Simulation summary

DFT-r2SCAN predicts that In2AlGa2As4Bi (C222_1) has an energy relative to the composition-weighted average of In2Al3As4Bi and In2Ga3As4Bi in their I-4m2 forms of 8.737 meV/atom.